compound & system & method & result \\
\hline
gas-phase reaction MoOF4 + (CH3)3CNH2 → MoO((CH3)3CNH)F3 + HF & - & ωB97X-D3(BJ) & length of the reacting Mo–F bond in the first reactant 1.84 angstrom; Mayer bond order of the first reactant's reacting molybdenum–fluorine bond 0.90; q(Mo) (Hirshfeld, reactant 1) 1.13 e; second reactant's reacting H–N bond length 1.02 angstrom; Mayer bond order (MBO) of the reactive H–N bond in the second reactant 0.99 \\
gas-phase MoOF4 + SiHCl3 silylation product complex before separation into MoO(SiCl3)F3 and HF & spin multiplicity 1 & ωB97X-D3(BJ) & Mo–F separation for the bond that undergoes scission in the reaction 2.49 angstrom; Mo-F Mayer bond order (bond broken by the reaction) 0.22; H–Si separation for the bond that undergoes scission in the reaction 2.87 angstrom; H-Si Mayer bond order (bond broken by the reaction) 0.00; distance between the Mo and Si atoms that become bonded in the reaction 2.58 angstrom; Mayer bond order (MBO) of the Mo–Si bond created during the reaction 0.87 \\